DFT results

Crystal	Space group	Theory	net spin moment [μ_B/atom]
monoclinic Ga₃RbTe₄	P2/m	r²SCAN+rVV10	0.0
monoclinic Zn₃MgAs₄	P2₁	r²SCAN+rVV10	0.0